Calculations on the reaction O-[C6H11]* + Ru(EtCp)2 → O-Ru(EtCp)* + [C6H11]EtCp (Ru(EtCp)2 = bis(ethylcyclopentadienyl)ruthenium) at a full inhibitor layer of 3-hexyne (bound by hexyne + H* → C6H11*; 2.5 per nm²) on amorphous HfO₂ film surface with an areal OH density of 6.7/nm² (at a gas pressure of 10 Pa, in a 1.19 nm² simulation cell) with transition-state theory on ωB97M-V//r2SCAN+rVV10 (remark: not checked against measurements; an unconfirmed saddle; one patch of a glass that a learned potential made; with estimated vibrations) yield a common logarithm of the forward reaction rate coefficient (per second, from the adsorbed state) at 250 °C of -25.3.
With transition-state theory on optB88-vdW//r2SCAN+rVV10, we obtain for the reaction HfCl4 → HfCl3* + Cl* at a full inhibitor layer of aniline (bound by aniline + OH* → C6H6N* + H2O; 3.6 per nm²), less one molecule per cell, on w-CoO(0001) with a bridging OH density of 5.7 × 10¹⁴ cm⁻² (Co native oxide model) (at a gas pressure of 10 Pa, in a 1.40 nm² simulation cell) (remark: not checked against measurements; this method nearly closes the oxide's gap; with estimated vibrations) a common logarithm of the forward reaction rate coefficient (per second, from the adsorbed state) at 250 °C of 11.2.
With transition-state theory on optB88-vdW//r2SCAN+rVV10, we obtain for the reaction Si-H* + RuCpEt(CO)2 → Si-Ru(C5H5)(CO)2* + C2H6 (RuCpEt(CO)2 = dicarbonyl(cyclopentadienyl)(ethyl)ruthenium) on Si(100) (2×1) reconstructed surface with every dimer atom capped by one H (at a gas pressure of 10 Pa, in a 1.18 nm² simulation cell) (remark: r2SCAN+rVV10 missed its lab check on sticking probabilities; a lower path may exist; with estimated vibrations) a common logarithm of the forward reaction rate coefficient (per second, from the adsorbed state) at 250 °C of -5.7.
Calculations on the reaction [C4H12NSi]* + Ru(C6H6)(chd) → [C4H12NSi]Ru(C6H6)* + chd (Ru(C6H6)(chd) = (benzene)(1,3-cyclohexadiene)ruthenium) at a full inhibitor layer of bis(dimethylamino)dimethylsilane (bound by SiMe2(NMe2)2 + H* → SiC4H12N* + C2H7N; 2.1 per nm²), less one molecule per cell, on amorphous SiO₂ film surface with an areal OH density of 4.1/nm² (at a gas pressure of 10 Pa, in a 1.45 nm² simulation cell) with transition-state theory on ωB97M-V//r2SCAN+rVV10 (remark: not checked against measurements; a spectator ligand has slipped on or left its metal; an unconfirmed saddle; one patch of a glass that a learned potential made; the reference layer relaxed to a lower form; the slab has a lower form; with estimated vibrations) yield a common logarithm of the forward reaction rate coefficient (per second, from the adsorbed state) at 250 °C of -15.2.
Calculations on the reaction Ru(EtCp)2 → Ru(EtCp)* + EtCp* (Ru(EtCp)2 = bis(ethylcyclopentadienyl)ruthenium) at a full inhibitor layer of 3-hexyne (bound by hexyne → C6H9* + ½ H2; 3.4 per nm²) on bare W(110) (1.48 nm² cell, gas at 10 Pa) with transition-state theory on optB88-vdW//r2SCAN+rVV10 (remark: not checked against measurements; from a constrained structure, not a true saddle; its electronic state is in doubt; with estimated vibrations) yield a common logarithm of the forward reaction rate coefficient (per second, from the adsorbed state) at 250 °C of -72.0.
Calculations on the reaction Mo(NtBu)2(NMe2)2 → Mo(NtBu)(NMe2)2* + NtBu* (Mo(NtBu)2(NMe2)2 = bis(tert-butylimido)bis(dimethylamido)molybdenum) at a full inhibitor layer of aniline (bound by aniline → C6H6N* + ½ H2; 2.6 per nm²) on bare Mo(110) (1.54 nm² cell, gas at 10 Pa) with transition-state theory on optB88-vdW//r2SCAN+rVV10 (remark: not checked against measurements; from a constrained structure, not a true saddle; its electronic state is in doubt; with estimated vibrations) yield a common logarithm of the forward reaction rate coefficient (per second, from the adsorbed state) at 250 °C of -59.5.
Calculations on the reaction MoCl5 → MoCl4* + Cl* at a full inhibitor layer of butylphosphonic acid (bound by BuPO3H2 + OH* → PC4H10O3* + H2O; 1.4 per nm²) on a-WO₃ with 4.1 OH/nm² (W native oxide model) (at a gas pressure of 10 Pa, in a 1.46 nm² simulation cell) with transition-state theory on optB88-vdW//r2SCAN+rVV10 (remark: not checked against measurements; from a constrained structure, not a true saddle; one patch of a glass that a learned potential made; with estimated vibrations) yield a common logarithm of the forward reaction rate coefficient (per second, from the adsorbed state) at 400 °C of 10.4.
With transition-state theory on optB88-vdW//r2SCAN+rVV10, we obtain for the reaction [C5H7O2]* + Ru(tmm)(CO)3 → [C5H7O2]Ru(tmm)(CO)2* + CO (Ru(tmm)(CO)3 = tricarbonyl(trimethylenemethane)ruthenium) at a full inhibitor layer of acetylacetone (enol) (bound by Hacac → C5H7O2* + ½ H2; 3.4 per nm²) on TiN(100) (clean surface) (at a gas pressure of 10 Pa, in a 1.78 nm² simulation cell) (remark: not checked against measurements; from a constrained structure, not a true saddle; its electronic state is in doubt; with estimated vibrations) a common logarithm of the forward reaction rate coefficient (per second, from the adsorbed state) at 250 °C of -38.6.
Calculations on the reaction N-H* + Mo(MeCp)(CO)2(NO) → N-Mo(CO)2(NO)* + MeCpH (Mo(MeCp)(CO)2(NO) = dicarbonyl(methylcyclopentadienyl)(nitrosyl)molybdenum) at a full inhibitor layer of acetylacetone (enol) (bound by Hacac + NH2* → C5H7O2* + NH3; 3.4 per nm²), less one molecule per cell, on amorphous Si₃N₄ film surface with NH₂ and NH site densities of 4.3 and 4.3 nm⁻², respectively (at a gas pressure of 10 Pa, in a 1.16 nm² simulation cell) with transition-state theory on ωB97M-V//r2SCAN+rVV10 (remark: not checked against measurements; an unconfirmed saddle; its edge-sharing tetrahedra may be unusually reactive; one patch of a glass that a learned potential made; the slab has a lower form; with estimated vibrations) yield a common logarithm of the forward reaction rate coefficient (per second, from the adsorbed state) at 250 °C of -14.6.
Calculations on the reaction [C6H17N2Si]* + Ru(EtCp)2 → EtCp* + [C6H17N2Si]Ru(EtCp)* (Ru(EtCp)2 = bis(ethylcyclopentadienyl)ruthenium) at a full inhibitor layer of bis(dimethylamino)dimethylsilane (bound by SiMe2(NMe2)2 → SiC6H17N2* + ½ H2; 1.9 per nm²) on bare Ru(0001) (1.57 nm² cell, gas at 10 Pa) with transition-state theory on optB88-vdW//r2SCAN+rVV10 (remark: not checked against measurements; a structure isn't fully relaxed; from a constrained structure, not a true saddle; with estimated vibrations) yield a common logarithm of the forward reaction rate coefficient (per second, from the adsorbed state) at 250 °C of -30.2.
Calculations on the reaction Mo(MeCp)(CO)2(NO) → Mo(MeCp)(CO)(NO)* + CO (Mo(MeCp)(CO)2(NO) = dicarbonyl(methylcyclopentadienyl)(nitrosyl)molybdenum) at a full inhibitor layer of (dimethylamino)trimethylsilane (bound by SiMe3(NMe2) + H* → SiC3H9* + C2H7N; 2.7 per nm²) on amorphous Al₂O₃ film surface with an areal OH density of 7.2/nm² (at a gas pressure of 10 Pa, in a 1.11 nm² simulation cell) with transition-state theory on optB88-vdW//r2SCAN+rVV10 (remark: not checked against measurements; an unconfirmed saddle; one patch of a glass that a learned potential made; the slab has a lower form; with estimated vibrations) yield a common logarithm of the forward reaction rate coefficient (per second, from the adsorbed state) at 250 °C of -14.1.
Calculations on the reaction O-[C3H9Si]* + MoCl5 → O-MoCl4* + [C3H9Si]Cl at a full inhibitor layer of (dimethylamino)trimethylsilane (bound by SiMe3(NMe2) + H* → SiC3H9* + C2H7N; 3.0 per nm²), less one molecule per cell, on hydroxylated ZrO₂(-111) in the monoclinic phase, with 4.5 bridging OH/nm² (at a gas pressure of 10 Pa, in a 1.33 nm² simulation cell) with transition-state theory on optB88-vdW//r2SCAN+rVV10 (remark: not checked against measurements; an unconfirmed saddle; other bonds change too; with estimated vibrations) yield a common logarithm of the forward reaction rate coefficient (per second, from the adsorbed state) at 400 °C of 3.7.
With transition-state theory on optB88-vdW//r2SCAN+rVV10, we obtain for the reaction N-H* + Ru(EtCp)(dmpd) → N-Ru(dmpd)* + EtCpH (Ru(EtCp)(dmpd) = (2,4-dimethylpentadienyl)(ethylcyclopentadienyl)ruthenium) on AlN(0001) with θ(NH₂) = 0.75 and θ(NH₃) = 0.25 per top-layer Al atom (at a gas pressure of 10 Pa, in a 1.00 nm² simulation cell) (remark: r2SCAN+rVV10 missed its lab check on sticking probabilities; crowded by its periodic images; the polar slab has an unscreened field; with estimated vibrations) a common logarithm of the forward reaction rate coefficient (per second, from the adsorbed state) at 250 °C of -17.5.
Calculations on the reaction HfCl4 → HfCl3* + Cl* on amorphous TiO₂ film surface with an areal OH density of 4.1/nm² (at a gas pressure of 10 Pa, in a 1.46 nm² simulation cell) with transition-state theory on ωB97M-V//r2SCAN+rVV10 (remark: r2SCAN+rVV10 missed its lab check on sticking probabilities; one patch of a glass that a learned potential made) yield a common logarithm of the forward reaction rate coefficient (per second, from the adsorbed state) at 250 °C of 5.8.
With transition-state theory on optB88-vdW//r2SCAN+rVV10, we obtain for the reaction Hf(NMe2)4 → Hf(NMe2)3* + NMe2* (Hf(NMe2)4 = tetrakis(dimethylamido)hafnium) on amorphous MoO₃ slab with a surface OH density of 4.1 per nm², modeling the native oxide on molybdenum (at a gas pressure of 10 Pa, in a 1.46 nm² simulation cell) (remark: r2SCAN+rVV10 missed its lab check on sticking probabilities; an electron probably moves on adsorption; from a constrained structure, not a true saddle; one patch of a glass that a learned potential made; with estimated vibrations) a common logarithm of the forward reaction rate coefficient (per second, from the adsorbed state) at 250 °C of 4.2.
Calculations on the reaction Hf(NMe2)4 → Hf(NMe2)3* + NMe2* (Hf(NMe2)4 = tetrakis(dimethylamido)hafnium) at a full inhibitor layer of trichloro(propyl)silane (bound by Si(nPr)Cl3 → SiC3H7Cl2* + Cl*; 2.0 per nm²) on bare Cu(111) slab (at a gas pressure of 10 Pa, in a 1.48 nm² simulation cell) with transition-state theory on rev-vdW-DF2//r2SCAN+rVV10 (remark: not checked against measurements; the inhibitors move aside, over an unknown barrier; with estimated vibrations) yield a common logarithm of the forward reaction rate coefficient (per second, from the adsorbed state) at 250 °C of 1.0.
Calculations on the reaction O-H* + PCl3 → O-PCl2* + HCl on amorphous Si2N2O with 1.7 NH2, 3.4 OH and 3.4 NH per nm² (1.18 nm² cell, gas at 10 Pa) with transition-state theory on optB88-vdW//r2SCAN+rVV10 (remark: r2SCAN+rVV10 missed its lab check on sticking probabilities; its edge-sharing tetrahedra may be unusually reactive; one patch of a glass that a learned potential made; the slab has a lower form; with estimated vibrations) yield a common logarithm of the forward reaction rate coefficient (per second, from the adsorbed state) at 250 °C of 1.7.
With transition-state theory on ωB97M-V//r2SCAN+rVV10, we obtain for the reaction O-H* + MoO2Cl2 → O-MoOCl2(OH)* at a full inhibitor layer of butylphosphonic acid (bound by BuPO3H2 + OH* → PC4H10O3* + H2O; 4.7 per nm²), less one molecule per cell, on amorphous Ta₂O₅ film surface with an areal OH density of 4.7/nm² (at a gas pressure of 10 Pa, in a 1.27 nm² simulation cell) (remark: not checked against measurements; a surface atom is drawn up, over an unknown barrier; an unconfirmed saddle; one patch of a glass that a learned potential made; the reference layer relaxed to a lower form; the slab has a lower form; with estimated vibrations) a common logarithm of the forward reaction rate coefficient (per second, from the adsorbed state) at 400 °C of -7.0.
Calculations on the reaction O-[C6H11]* + HfCl4 → O-HfCl3* + [C6H11]Cl at a full inhibitor layer of 3-hexyne (bound by hexyne + H* → C6H11*; 2.8 per nm²), less one molecule per cell, on Cu₂O(100) slab with 5.6 bridge-bonded OH per nm² (native Cu oxide model) (at a gas pressure of 10 Pa, in a 1.43 nm² simulation cell) with transition-state theory on optB88-vdW//r2SCAN+rVV10 (remark: not checked against measurements; a higher saddle may lie on the way; a surface atom is drawn up, over an unknown barrier; an unconfirmed saddle; other bonds change too; with estimated vibrations) yield a common logarithm of the forward reaction rate coefficient (per second, from the adsorbed state) at 250 °C of -19.1.